{"formula": "Ga6Te2Se3S", "case": "two-dimensional crystal", "xc": "HSE06", "remark": "doubtful: it includes the strain energy of another functional's geometry", "mixing enthalpy ΔH_mix with respect to Ga3TeSe2 and Ga3TeS2 in the same 2D structure [meV atom⁻¹]": 0.918}
{"formula": "Ga6Te2SeS3", "case": "two-dimensional crystal", "xc": "rSCAN", "remark": "doubtful: it includes the strain energy of another functional's geometry", "mixing enthalpy ΔH_mix with respect to Ga3TeSe2 and Ga3TeS2 in the same 2D structure [meV atom⁻¹]": 0.842}